Simulation summary

According to r²SCAN+rVV10, N₂O on wurtzite-type ZnO(101̄0) bearing 3.0 singly coordinated OH, 3.0 bridging OH and 3.0 molecular H₂O per nm² (0.75 intact molecules per nm²) has an E_def(surface) of 0.01 eV, an adsorbate preparation energy of 0.00 eV, a ΔE_int of the deformed adsorbate and slab of -0.38 eV, a nonlocal dispersion contribution to the adsorption energy of -0.17 eV, a zero-point energy change upon adsorption (ΔZPE) of 0.02 eV and a highest harmonic wavenumber of the adsorbate of 2345 cm-1. At the PBEsol on r²SCAN+rVV10 geometries level, La-for-Hf substitution at the (100)-plane 180° ferroelectric domain wall in o-phase (Pca2_1) HfO₂ (tetragonal mode preserved across the wall, polar layers in registry, charge state -1, defect at (0, 0, 0) in the nonpolar parent cell, one defect per 51 Å² of wall, wall motion with O remaining inside its cation tetrahedron) (remark: not checked against measurements; depends on the cell's width) shows an energy barrier for moving the defect-free domain wall over the same wall area of 0.321 eV. At the r²SCAN on r²SCAN+rVV10 geometries level, an F atom (bonded to C; one of 4 alike) of intact adsorbed C2F4 on bare Cu(111) (coverage 1.14 per nm²) shows a Bader charge on F in the ground state of -0.66 e, a final-state Bader charge of F, including the core-hole charge of 0.03 e, a Bader electrons gained by the adsorbate upon core-hole creation (overestimates the charge transfer) of 0.64 and a difference between the highest and lowest initial-state F 1s shifts of like atoms of 0.30 eV. According to LAK on r²SCAN geometries, an O atom (bonded to 2 In, 1 Ga and 1 Zn; 2.89 Å from the defect) at interstitial H (charge -1; as H on metal; nearest metals Zn at 1.6 Å, In at 2.3 Å, In at 2.6 Å, Ga at 3.4 Å and In at 3.6 Å) in amorphous oxide with a metal composition of In:Ga:Zn = 2:2:1 (remark: such values missed their lab check; a learned potential made the glass; usually not the lowest form at this charge; the sign means little, as η is near 1) has a ¹⁷O quadrupolar coupling constant C_Q of 1.79 MHz.